Simulation summary

Al$_{4}$RuTaTi$_{2}$ [Pmm2], neutral aluminum vacancy defect (VAl) (site 2 of 4), supercell of 32 atoms / r²SCAN / mean radial displacement of the defect's first coordination shell (positive outward): -0.008 angstrom / largest displacement magnitude among host-lattice atoms: 0.041 angstrom
AuIrV$_{6}$ [Pm-3] / r2SCAN+SOC / mean atomic volume: 14 Å^3/atom
ZrHf$_{3}$Pb$_{2}$Ba$_{2}$O$_{12}$ [P-4m2] / GW (G0W0@HSE06) / calculated bandgap: 4.1 eV
TiHf$_{2}$S$_{4}$Se$_{2}$ [P-3m1], bromine on the selenium site (BrSe), 1 out of 8 / rev-vdW-DF2 / substitution energy E$_{sub}$: -0.4 eV
ilmenite-type ZnSnO3 [R-3], Ta substituting for Sn, 25% Ta / r²SCAN / lattice parameter a: 5.336 angstrom / c-axis length: 14.03 angstrom / mean dopant–neighbour distance over the 6 closest atoms: 2.017 angstrom / ΔV/V (per-atom volumes): 1.151 %
Mg13Mn [C2/m], (010) surface, 8.7 Å film / PET-OMat-S (machine-learned potential) (remark: not the ground state) / surface energy per unit area: 0.7 J/m2
CrB$_{4}$ [Immm], phosphorus on the boron site (PB), 1 out of 24 / r²SCAN / substitution energy E$_{sub}$: 1.7 eV
SrPb3Ba2B2N6 [I4mm] / r²SCAN / electron effective mass m*: 0.30 m0
FeLa$_{2}$NaO$_{6}$ [R-3], cobalt on the iron site (CoFe), 1 out of 4 / mBEEF / total spin moment m$_{s}$ of the cell: 11 μB / largest on-site spin moment: 2.473 μB
RhTi$_{7}$ [Immm] / LDA / mean density of states in a window of roughly ±0.2 eV centred on E$_{F}$: 1.422 states/eV per atom
Sn$_{5}$Mg$_{3}$O$_{8}$ [Cmm2], free-standing 2D crystal, 2 layers thick / HLE17 (remark: doubtful) / harmonic average of the effective mass of holes over crystal directions: 1.626 m0
Ru$_{6}$ZrHf$_{5}$ [Cmmm], (010) facet, film thickness 20.5 Å / r²SCAN / work function: 4.3 eV